{"compound": "polar orthorhombic (Pca21) HfO2 with Sc on 6.25% of the cation sites and H on 3.12% of the anion sites", "system": "no applied stress, one quasirandom Hf30Sc2O62H2 supercell, single-domain homogeneous reversal by way of the T phase (P4_2/nmc)", "method": "DFT (PBEsol)", "remark": "not checked against measurements", "polarisation switching barrier [meV per formula unit]": 73.9, "energy of the switched state relative to the initial state, with the dopant sites unchanged [meV per formula unit]": 5.7, "P_s = ΔP/2 along the c axis [μC/cm2]": 51.9}
{"compound": "polar Pca2₁ Hf0.5Zr0.5O2 containing Sr on 3.12% of cation sites together with compensating O-site vacancies on 1.56% of O sites", "system": "(111) thin film, in-plane biaxial strain +1%, one Zr16Hf15SrO63 quasirandom supercell, homogeneous ferroelectric switching along the polar/spacer layer-exchange path", "method": "r2SCAN+rVV10", "remark": "not checked against measurements", "polarisation switching barrier [meV per formula unit]": 53.6, "energy of the switched state relative to the initial state, with the dopant sites unchanged [meV per formula unit]": 16.0, "P_s = ΔP/2 along the c axis [μC/cm2]": 47.4, "out-of-plane P_s [μC/cm2]": 27.2}
{"compound": "La/Mo co-substituted Pca2₁ ZrO2 (La on 12.5% of cation sites, Mo on 6.25% of cation sites)", "system": "cell relaxed to zero stress, single Zr26La4Mo2O64 SQS, lowest-energy polarization inversion path found with no imposed uniformity, 32 f.u.", "method": "r2SCAN+rVV10", "remark": "not checked against measurements; the path passes a structure below both polar states; its saddle is one of uniform reversal", "polarisation switching barrier [meV per formula unit]": 2.9}
{"compound": "polar Pca2₁ Hf0.5Zr0.5O2 containing Gd on 12.5% of cation sites together with compensating O-site vacancies on 3.12% of O sites", "system": "(001) film, 0% biaxial strain, one Hf14Zr14Gd4O62 SQS, lowest-barrier unconstrained switching path found, 32 f.u.", "method": "r2SCAN+rVV10", "remark": "not checked against measurements", "polarisation switching barrier [meV per formula unit]": 73.5}
{"compound": "polar orthorhombic (Pca21) HfO2 with La on 6.25% of the cation sites and compensating vacancies on 1.56% of the O sites", "system": "(001) film at -3% biaxial strain, one quasi-random Hf30La2O63 cell, uniform polarization reversal with oxygen crossing the cation planes, through Pbcm", "method": "DFT-LDA", "remark": "not checked against measurements", "polarisation switching barrier [meV per formula unit]": 114.8, "energy of the switched state relative to the initial state, with the dopant sites unchanged [meV per formula unit]": 5.3, "P_s = ΔP/2 along the c axis [μC/cm2]": 65.0}
{"compound": "Zn and Hf co-doped wurtzite AlN (16.7% and 16.7% of cation sites, respectively)", "system": "biaxially strained (+2%) (0001) film, single Al32Zn8Hf8N48 SQS, coherent polarization reversal through the layered hexagonal phase", "method": "HSE06 on r2SCAN+rVV10 geometries", "remark": "not checked against measurements", "polarisation switching barrier [meV per formula unit]": 206.2}
{"compound": "Li and In co-doped wurtzite ZnO (16.7% and 16.7% of cation sites, respectively)", "system": "σ = 0, Zn32Li8In8O48 SQS (one configuration), homogeneous P reversal, wurtzite → h-BN-like → inverted wurtzite", "method": "HSE06 on r2SCAN+rVV10 geometries", "remark": "not checked against measurements", "polarisation switching barrier [meV per formula unit]": 60.7}
{"compound": "Mg/Ta co-substituted Pca2₁ ZrO2 (Mg on 6.25% of cation sites, Ta on 12.5% of cation sites)", "system": "no applied stress, one quasirandom Zr26Ta4Mg2O64 supercell, single-domain homogeneous reversal by way of the T phase (P4_2/nmc)", "method": "DFT (r2SCAN)", "remark": "not checked against measurements", "polarisation switching barrier [meV per formula unit]": 35.4, "energy of the switched state relative to the initial state, with the dopant sites unchanged [meV per formula unit]": -7.5, "P_s = ΔP/2 along the c axis [μC/cm2]": 48.9}
{"compound": "polar Pca2₁ Hf0.25Zr0.75O2 containing Sc on 6.25% of cation sites together with compensating O-site vacancies on 1.56% of O sites", "system": "unstressed, a single quasi-random Zr23Hf7Sc2O63 supercell, uniform P reversal in which polar and spacer layers trade places", "method": "DFT (PBEsol)", "remark": "not checked against measurements", "polarisation switching barrier [meV per formula unit]": 40.4, "energy of the switched state relative to the initial state, with the dopant sites unchanged [meV per formula unit]": 13.4, "P_s = ΔP/2 along the c axis [μC/cm2]": 50.2}
{"compound": "polar orthorhombic (Pca21) Hf0.5Zr0.5O2 with La on 12.5% of the cation sites and compensating vacancies on 3.12% of the O sites", "system": "(111) film at 0% biaxial strain, one quasi-random Hf14Zr14La4O62 cell, uniform polarization reversal with oxygen crossing the cation planes, through Pbcm", "method": "DFT-LDA", "remark": "not checked against measurements; includes an atom's hop to another site", "polarisation switching barrier [meV per formula unit]": 180.7, "energy of the switched state relative to the initial state, with the dopant sites unchanged [meV per formula unit]": 54.4, "P_s = ΔP/2 along the c axis [μC/cm2]": 75.2}
{"compound": "polar orthorhombic (Pca21) HfO2 with Ca on 6.25% of the cation sites and W on 6.25% of the cation sites", "system": "stress-free, one quasi-random Hf28Ca2W2O64 cell, lowest unconstrained path found for polarization reversal in 32 formula units", "method": "DFT-LDA", "remark": "not checked against measurements", "polarisation switching barrier [meV per formula unit]": 37.1}
{"compound": "wurtzite AlN with Ca on 16.7% of the cation sites and Hf on 16.7% of the cation sites", "system": "(0001) film at -3% biaxial strain, one quasi-random Al32Ca8Hf8N48 cell, uniform polarization reversal through the layered hexagonal structure", "method": "DFT-LDA", "remark": "not checked against measurements; the saddle didn't fully converge", "polarisation switching barrier [meV per formula unit]": 451.9}
{"compound": "polar Pca2₁ Hf0.25Zr0.75O2 containing Ga on 6.25% of cation sites together with compensating O-site vacancies on 1.56% of O sites", "system": "cell relaxed to zero stress, single Zr23Hf7Ga2O63 SQS, lowest-energy polarization inversion path found with no imposed uniformity, 32 f.u.", "method": "DFT (PBEsol)", "remark": "not checked against measurements", "polarisation switching barrier [meV per formula unit]": 26.8}
{"compound": "Y/Ta co-substituted Pca2₁ Hf0.5Zr0.5O2 (Y on 6.25% of cation sites, Ta on 6.25% of cation sites)", "system": "(001) film, +2% biaxial strain, one Hf14Zr14Y2Ta2O64 SQS, lowest-barrier unconstrained switching path found, 32 f.u.", "method": "DFT-LDA", "remark": "not checked against measurements; the path passes a structure below both polar states; its saddle is one of uniform reversal", "polarisation switching barrier [meV per formula unit]": 20.4}
{"compound": "Si/Ti co-substituted Pca2₁ HfO2 (Si on 3.12% of cation sites, Ti on 3.12% of cation sites)", "system": "no applied stress, one quasirandom Hf30SiTiO64 supercell, single-domain homogeneous reversal by way of the T phase (P4_2/nmc)", "method": "HSE06 on r2SCAN+rVV10 geometries", "remark": "not checked against measurements; the tetragonal structure is distorted", "polarisation switching barrier [meV per formula unit]": 43.2}
{"compound": "Ca and Zr co-doped wurtzite AlN (16.7% and 16.7% of cation sites, respectively)", "system": "(0001) film, +1% biaxial strain, one Al32Ca8Zr8N48 SQS, lowest-barrier unconstrained switching path found, 48 f.u.", "method": "DFT-LDA", "remark": "not checked against measurements", "polarisation switching barrier [meV per formula unit]": 39.2}